Calculated properties

According to DFT (r2SCAN), tetragonal SrPd<sub>4</sub>Bi<sub>2</sub>(1 0 0) (No. 136) (12.3 Å slab) (remark: doubtful) has an electronic density of states near the Fermi level (within about 0.2 eV) of 0.558 states/eV per atom.
At the DFT (PBEsol) level, orthorhombic Ag<sub>4</sub>CuIn(0 1 0) (No. 38) (4.4 Å slab) shows an electronic density of states near the Fermi level (within about 0.2 eV) of 0.441 states/eV per atom.
According to BEEF-vdW, rhombohedral Ni<sub>2</sub>CuGe<sub>4</sub> (No. 166) has an electronic density of states near the Fermi level (within about 0.2 eV) of 0.376 states/eV per atom.
According to DFT (PBEsol), tetragonal Ni<sub>7</sub>GaP<sub>2</sub>(1 0 0) (No. 139) (3.6 Å slab) has an electronic density of states near the Fermi level (within about 0.2 eV) of 0.940 states/eV per atom.
At the r2SCAN+SOC level, rhombohedral Mg<sub>4</sub>Pt<sub>2</sub>PdAu(10-10) (No. 166) (3.9 Å slab) (remark: doubtful) shows an electronic density of states near the Fermi level (within about 0.2 eV) of 0.342 states/eV per atom.
At the hybrid DFT (HSE06) level, monoclinic Cu<sub>4</sub>ZnAl(0 1 0) (No. 12) (3.5 Å slab) (remark: doubtful) shows an electronic density of states near the Fermi level (within about 0.2 eV) of 0.430 states/eV per atom.
According to hybrid DFT (HSE06), tetragonal Hf<sub>2</sub>Rh<sub>2</sub>In(1 0 0) (No. 127) (11.3 Å slab) (remark: doubtful) has an electronic density of states near the Fermi level (within about 0.2 eV) of 0.376 states/eV per atom.
According to DFT (PBEsol), orthorhombic NiO<sub>2</sub>F(1 1 0) (No. 20) (7.9 Å slab) has an electronic density of states near the Fermi level (within about 0.2 eV) of 0.502 states/eV per atom, a spin polarization P close to the Fermi level of 20.15 % and a highest spin magnetic moment among all atomic sites of 0.657 μB.